Simulation summary

crystal & symmetry & case & theory & calculated band gap [eV] \\
\hline
ZrSnSe2S2 & P-4 & +2.4% biaxial strain in the (110) plane, other dimensions held & optB86b-vdW & 1.0 \\